GeH₂(PH₃)⁻(g, loosely bound complex) → GeH(PH₃)(g) + H⁻(g) by ωB97M-V//ωB97X-D3(BJ) (remark: not checked against measurements) => dissociation energy at 0 K 2.57 eV
gas-phase dissociation BMe2(OSiH3)⁺ → BMe2⁺ + SiH3O by ωB97M-V//ωB97X-D3(BJ) (remark: not checked against measurements) => dissociation energy at 0 K 2.86 eV
gas-phase dissociation Re(O)Me⁻ → ReO⁻ + CH3 by ωB97M-V//ωB97X-D3(BJ) (remark: not checked against measurements; a ground state's spin is unsure) => dissociation energy at 0 K 2.80 eV
gas-phase fragmentation [Cu(CO)₂]⁺ → [Cu(CO)]⁺ + CO by ωB97M-V//ωB97X-D3(BJ) (remark: not checked against measurements) => dissociation energy at 0 K 1.62 eV
gas-phase dissociation SiCl2(py)⁻ → SiCl(py)⁻ + Cl, py: pyridine by ωB97M-V//ωB97X-D3(BJ) (remark: not checked against measurements; spin-contaminated) => dissociation energy at 0 K 4.57 eV
gas-phase dissociation tBuNHNH2⁺ → (CH3)2CNHNH2⁺ + CH3, parent molecule: tert-butylhydrazine by ωB97M-V//ωB97X-D3(BJ) (remark: not checked against measurements) => dissociation energy at 0 K 1.29 eV
the gas-phase dissociation MoF3⁺ → MoF2⁺ + F by ωB97M-V//ωB97X-D3(BJ) (remark: not checked against measurements) => dissociation energy at 0 K 4.58 eV
TiH₂⁻ formation by gas-phase elimination of atomic Cl from TiH₂Cl⁻ by ωB97M-V//ωB97X-D3(BJ) (remark: not checked against measurements; a ground state's spin is unsure) => dissociation energy at 0 K 5.72 eV